We ran DFT (PBEsol) on the manganese zinc telluride MnZn5Te6 in P3m1 and found that its magnetic moment per atom is 0.42 μB/atom. We ran DFT (PBE) on the lanthanum titanium bismuth oxide LaTi2BiO6 in R32 and found that its density is 7.210 g/cc, its average nearest-neighbour interatomic distance is 2.103 Å, its lattice parameter a is 5.709 Å, its cell length c is 13.21 Å and its ⟨dNN⟩ (Ti site, 6-fold coordination) is 2.022 Å. We ran Stillinger-Weber (force field) on CdSeTeZn in Pmm2 (-1% biaxial strain in the (001) plane) and found that its frequency of the lowest Γ-point optical mode (negative values denote imaginary frequencies) is 97.22 cm^-1. When the aluminum indium gallium arsenide AlInGa4As6 in Cm (+1.2% biaxial strain in the (001) plane) is calculated with DFT (PBEsol), the me* is 0.02 m_0. We ran DFT (PBE) on VW3Ge2Si6 in Cm (+1% biaxial strain in the (100) plane) and found that its calculated band gap Eg is 0.00 eV. We ran rev-vdW-DF2 on SeTe3TiW in P3m1 and found that its heat of formation is -0.44 eV per atom. We ran HSEsol on the hafnium zirconium titanium oxide Hf2ZrTiO8 in Cmmm (+1.2% biaxial strain in the (010) plane) and found that its calculated Eg (direct) is 4.168 eV. We ran DFT-LDA on VSnSSe3 in P3m1 (on the lattice of VPtSSe3) and found that its magnetic moment per atom is 0.20 μB/atom. When Ge3Sn in P-4m2 (+2.4% uniaxial strain along [110]) is calculated with TPSS, the volume is 26.9 Å³ per atom. We ran DFT (PBE) on the tungsten molybdenum sulfide WMoS4 in P-6m2 and found that its mh* (harmonic average over directions) is 0.679 m_0. We ran optB86b-vdW on Ti2TaCo6Al3 intermetallic in Pmm2 (+0.5% biaxial strain in the (001) plane) and found that its average DOS within approximately ±0.4 eV of the Fermi level is 0.753 states/eV per atom, its near-EF spin polarization is -0.14 % and its max. atomic spin moment ms is 0.201 μ_B. We ran DFT (PBEsol) on cubic BaO3Ti (+1.2% biaxial strain in the (001) plane) (remark: doubtful) and found that its mh* (harmonic average over directions) is 1.166 m_0. We ran DFT (PBE) on Hf5CuSn3 intermetallic in P6_3/mcm and found that its volume is 20.9 Å³ per atom. When As2Ga2In2PSb in C2 (+1% uniaxial strain along [010]) is calculated with DFT (PBE), the lattice parameter a is 13.28 Å, the unit-cell parameter b is 6.101 Å, the cell length c is 6.022 Å, the density is 5.105 g/cc, the average nearest-neighbour interatomic distance is 2.514 Å and the shortest bond length from P to its first coordination sphere is 2.410 Å. We ran revPBE on Br3ClNa4 in Pm-3m (on the lattice of Ag4Br3Cl) and found that its mh* (harmonic average over directions) is 1.059 m_0. When BiInSb2Te6 in R3m (at 2 GPa) is calculated with DFT-LDA, the volume is 30.0 Å³ per atom.